formula, symmetry, theory, bulk modulus [GPa]
ZrTa4S, No. 129, r2SCAN, 123
Ba4Ni2Ir3In, No. 10, r2SCAN, 30
Tm2Te2Se, No. 166, r2SCAN, 21
Nb2CSe2, P63mc, r²SCAN+rVV10, 74
Be2NiAl2GeO8, P21/c, r²SCAN+U, 226
K3La2V3O12, No. 230, r2SCAN, 58
Na3Ba2AgTe4, No. 164, r²SCAN+rVV10, 29
La3Pd20Ge6, No. 225, PBEsol, 155